Computed values

Within ωB97X-D3(BJ), gaseous MgCp2(OH2)⁻ (doublet, rearranged, anion of: aquabis(cyclopentadienyl)magnesium) (remark: more diffuse functions might bind the anion more) is found to have a Mg Hirshfeld charge of 0.38 e and a Hirshfeld ρ_s(Mg) of 0.20. Within B3LYP-D4/C-PCM, the second TS in the Si-Ge bond-breaking reaction of the SiGe model cluster Si(OH)3-Ge(GeH3)3 with HF2⁻(aq) (3 further explicit waters, etchant at 1 mol/L, associative path; at this point: Si-Ge breaks) is found to have a length of the Si–Ge bond to the leaving group of 2.814 Å and an imaginary frequency magnitude of 87 cm-1. A Ga atom (bonded to 4 O; to 5 O without the defect; 2.42 Å from the defect) at an O vacancy (charge 0; the missing O was bonded to 2 In and 2 Ga; nearest metals Ga at 1.8 Å, In at 1.9 Å, Ga at 2.4 Å, In at 2.6 Å and Ga at 3.4 Å) in low-density amorphous InGaZnO4 (5.53 g/cm³) was studied in DFT (r2SCAN) (remark: such values missed their lab check; a learned potential made the glass), where its quadrupole interaction constant C_Q of the ⁷¹Ga nucleus equals -20.2 MHz and its electric field gradient asymmetry parameter equals 0.30. Within r²SCAN+rVV10, a vertically stacked bilayer of SnSSe over HfSe2 (SnSSe ordered Se-Sn-S from below) in AbC AbC stacking (stacking listed bottom to top, anions in uppercase, layers strained to a common in-plane lattice constant) (remark: not checked against measurements) is found to have a distance from the top atomic plane of the lower layer to the bottom atomic plane of the upper layer of 3.149 Å, an electrostatic potential jump from the vacuum below to the vacuum above of -308.1 mV, an interlayer C-mode frequency (rigid-layer approximation) of 14.9 cm-1, a rigid-layer LBM frequency of 28.1 cm-1 and a transferred electron density Δn (bottom layer → top layer) of 0.78 ×10¹² cm⁻². Within optB88-vdW//rev-vdW-DF2, the reaction Ti(N(CH3)2)2Cl2* + H* → Ti(N(CH3)2)2Cl* + HCl* on Si-terminated C54-TiSi2(111) precovered with 13.9 H per nm² (slab area 1.36 × 10⁻¹⁴ cm² per cell) (remark: the same calculation in rev-vdW-DF2 missed its lab check on clean surfaces' barriers; the surface itself rearranges; the barrier may be too high, as the path starts above the reactants' lowest state; the layer rearranges into a higher form than its reference, and a lower one may exist; may include a further rebuilding of the surface) is found to have a barrier height from the separately adsorbed reactants of 2.34 eV. Within rev-vdW-DF2, the reaction MoCp2Cl2* + Al* → MoCp2Cl* + AlCl* on Mo(110) precovered with 14.3 Al per nm² (slab area 1.75 × 10⁻¹⁴ cm² per cell) (remark: this method missed its lab check on clean surfaces' barriers; the barrier may be too high, as the path starts above the reactants' lowest state; a lower path, on which other bonds change too, may exist; it binds differently on the clean surface; the clean surface's cell may differ in width) is found to have an E_TS(covered) − E_TS(clean), both relative to the gas phase of 2.90 eV. Within DD-PBE0 on HSE06 geometries, a Tc_Si center in β-Si3N4 (charge +2, spin 1/2, about Cs symmetry, nucleus: Si with 4 N at 1.71 to 1.78 Å, 3.02 Å from the atom with the most spin, mean of 2 alike) is found to have a spin-up minus spin-down electron count in the atom's Voronoi cell of 0.008 electrons. Within HSE06 on r²SCAN geometries, an O atom (bonded to 4 In; 3.82 Å from the defect) at interstitial H (charge +1; as a hydroxyl; nearest metals In at 2.4 Å, In at 2.6 Å, In at 2.7 Å, In at 2.9 Å and In at 3.0 Å) in glassy In2O3 (remark: such values missed their lab check; a learned potential made the glass) is found to have a ¹⁷O NMR quadrupolar coupling parameter C_Q of 1.79 MHz. The reaction O-Cu(acac)* + N2H4 → O-Cu(NHNH2)* + Hacac (co-reactant's ligand exchange; following O-H* + Cu(acac)2 → O-Cu(acac)* + Hacac; the grafted Cu is bonded to one O of the surface) on α-cristobalite SiO2(101) with single silanols (one OH per surface Si) at 4.9 per nm² (slab model with a 1.63 nm² lateral cell) was studied in transition-state theory on rev-vdW-DF2//r²SCAN+rVV10 (remark: r2SCAN+rVV10 missed its lab check on barriers; the products lie above the transition state), where its log10 r (r in s⁻¹ per free site), from the gas phase at 1 Torr and 300 °C equals 1.7, its log10 r (r in s⁻¹ per free site), from the gas phase at 1 Torr and 400 °C equals 1.7, its log10 k (s⁻¹) for barrier crossing from the adsorbed state, 100 °C equals -1.9, its log10 k (s⁻¹) for barrier crossing from the adsorbed state, 200 °C equals 1.3, its log10 k (s⁻¹) for barrier crossing from the adsorbed state, 300 °C equals 3.3 and its log10 k (s⁻¹) for barrier crossing from the adsorbed state, 400 °C equals 4.8. Within hybrid DFT (HSE06), an O atom (bonded to 4 Hf at 2.08 to 2.27 Å; 2.6 Å from the defect's centre; 2.5 Å into the monoclinic HfO2 from the interface) at an O vacancy (charge +2; 3.4 Å into the monoclinic HfO2 from the interface) in a stack of m-HfO2(001) on a-SiO2 (remark: one small model of the interface; atoms move off their sites; the defect has rebonded away from its first site) is found to have a ground-state intrinsic atomic orbital charge q_IAO of O of -0.78 e. the reaction NiCp(NO)* → Ni(NO)* + (Cp)* on Ni-terminated δ-Ni2Si(100) (axes b < a < c) precovered with 13.4 Si per nm² (slab area 1.05 × 10⁻¹⁴ cm² per cell) was studied in r²SCAN+rVV10//rev-vdW-DF2 (remark: the same calculation in rev-vdW-DF2 missed its lab check on clean surfaces' barriers; an adsorbed state may be short-lived; the barrier may be too high, as the path starts above the reactants' lowest state; the surface itself rearranges; DFT didn't follow the whole path), where its barrier height from the adsorbed reactant to the transition state equals 1.72 eV. Within r²SCAN on r²SCAN+rVV10 geometries, a Mo atom (in F5Mo; bonded to 5 F, and to O of the surface) of reacted MoF6 (split into F5Mo (on Hf and O) and F (on Hf)) on fluorinated monoclinic HfO2(001), with 7.6 bridging F per nm² (coverage 0.95 per nm²) (remark: one of several forms of this termination; the surface is metastable, as it has a lower form; other products may be lower) is found to have an atoms-in-molecules (AIM) charge on Mo in the ground state of 3.12 e. Ti migration by the interstitial mechanism in Ta2AlC in P63/mmc was studied in DFT (r2SCAN) (remark: not checked against measurements; a lower, disordered structure isn't counted; a lower resting form isn't counted), where its in-plane migration barrier, (001) plane equals 1.13 eV and its solution energy at the highest saddle point, relative to bulk Ti equals 3.47 eV. One impact of a neutral 75 eV Ar atom on (100)-oriented Si slab with a 2×1 reconstruction and every dimer atom singly terminated by Br (incident along the surface normal, aim point 0.1 Å from the topmost Si, trajectory 0.77 Å from Br (2.1 Å above the top) and 0.10 Å from a top Si, T = 0 K, depth measured down from the topmost host atom (negative above)) was studied in r²SCAN molecular dynamics (remark: one trajectory, not a mean), where its distance from the projectile to the nearest atom at 19.6 fs equals 1.50 Å, its distance from the projectile to the nearest atom at 24.7 fs equals 2.27 Å, its distance from the projectile to the nearest atom at 66.2 fs equals 2.15 Å, its distance from the projectile to the nearest atom at 154 fs equals 3.04 Å, its distance from the projectile to the nearest atom at 212.4 fs equals 2.70 Å and its distance from the projectile to the nearest atom at 293.4 fs equals 4.25 Å. The (Si_Hf–W_Hf) defect complex in ordered Hf0.5Zr0.5O2 in Pc, #7 (polar orthorhombic phase, Hf and Zr in alternate (001) planes, charge +1, spin 1/2, about C1 symmetry, nucleus: Si with 4 O at 1.64 to 1.69 Å, part of the defect, 4.15 Å from the atom with the most spin) was studied in hybrid DFT (HSE06) (remark: the isotropic part lacks core polarization), where its ²⁹Si Fermi contact term equals -0.04 MHz and its A_dip(²⁹Si) (A∥ = A_iso + 2A_dip) equals -0.21 MHz. Ir(Me-amd)(CO)2(g) + CH3(g) → Ir(CH3NC(CH3)NCH2)(CO)2(g) + CH4(g) (Me-amd: N,N'-dimethylacetamidinate) was studied in ωB97X-D3(BJ), where its d(C-H) for the reacting bond of reactant 1 equals 1.10 Å, its BO_Mayer(C–H) of the reacting bond in reactant 1 equals 0.95, its q_Hirshfeld(Ir) in the first reactant equals 0.06 e and its q_Hirshfeld(C) at the reaction site in the first reactant equals -0.07 e. Within HISS, N substituting for O near the a-SiO2/a-InGaZnO4 interface (distance to interface 1 = 3.0 Å, in a-InGaZnO4, nearest neighbors 1 × Ga, 1 × In, 2 × Zn) (remark: one site in one model; the glass itself may hold the carrier; includes a wider rearrangement of the stack; not converged with the cell's size; an unsure charge correction; the same calculation in HSE06 missed its lab check) is found to have a (+5/-1) charge transition level above the a-InGaZnO4 VBM of 2.82 eV. Within HISS, V_O in a-In-Ga-Zn-O (In:Ga:Zn = 3:2:1) (average of all samples) (remark: a learned potential made the glass; not checked against measurements) is found to have a trap depth below E_C of the (+2/0) level, with the energetically preferred site taken for each charge of 0.03 eV. Within r²SCAN on r²SCAN+rVV10 geometries, a freestanding (111)-oriented ZrO2 thin film 6 cation layers thick, cut from the ferroelectric orthorhombic Pca2_1 phase (polar axis c, with 1 × (OH⁻ added on the positive face and H⁺ added on the negative face), doped with 1 Ge for Zr per 46 Å² cell, dopants in the middle layers) (remark: not checked against measurements; sensitive to the arrangement of H; its sign can depend on which middle layer the dopants took) is found to have a Δ[E_vac(+P face) − E_vac(−P face)] on doping of 0.31 eV. an intermediate of the gas-phase ligand exchange ReF6 + Al(CH3)2Cl → ReClF5 + Al(CH3)2F (doublet, with both the old and the new bonds) was studied in PBE0-D3(BJ)//ωB97X-D3(BJ) (remark: not checked against measurements; strong spin-orbit coupling is left out), where its relative enthalpy at 298 K (vs. separated reactants) equals -25.4 kJ/mol. Ni(CH2CHCH2)Cp adsorbed on Ni/Si-terminated NiSi(111) precovered with 2.6 N(CH3)2 per nm² (slab area 1.16 × 10⁻¹⁴ cm² per cell) was studied in RPBE//rev-vdW-DF2 (remark: the same calculation in rev-vdW-DF2 missed its lab check on clean surfaces), where its E_f vs. gas-phase Ni(CH2CHCH2)Cp equals 1.04 eV. Within ωB97M-V//ωB97X-D3(BJ), the gas-phase dissociation W(CO)5(PH3)⁻ (in loosely held pieces) → W(CO)5⁻ + PH3 (remark: not checked against measurements) is found to have a ΔE of dissociation at 0 K of 0.11 eV. Within r²SCAN+rVV10, Ce-substituted Pca2₁ HfO2, 12.5% of cation sites (in-plane cell vectors of the polar phase's (111) plane scaled by +2% biaxial strain, own orientation of lowest energy, one special quasi-random Hf28Ce4O64 cell) is found to have a CN_eff(Ce) of 6.7, a mean Ce bond length of 2.280 Å, a CN_eff(Hf) of 6.6, a mean Hf bond length of 2.144 Å, a CN_eff(O) of 3.3 and a mean O bond length of 2.156 Å. The (O_As–Si_Al) defect complex in zinc-blende AlAs (lowest formation energy configuration for each q) was studied in DD-r²SCAN (remark: not checked against measurements), where its trace of the relaxation volume tensor for q = +1, E_F at the VBM equals -23.7 Å3, its relaxation volume ΔV_rel of the +1 charge state, Fermi energy at the conduction band edge equals -26.6 Å3, its slope of defect formation energy vs. (001) biaxial tensile strain, charge state +1, Fermi level at VBM equals 121 meV/%, its rate of change of the formation energy with uniaxial-stress tensile strain along [110], q = +1, Fermi energy at the valence band edge, lowest value over orientations equals -2 meV/% and its strain coefficient of the formation energy (tension positive) for uniaxial loading along [110] with free lateral relaxation, most positive over orientations, charge +1, Fermi level at E_V equals 121 meV/%.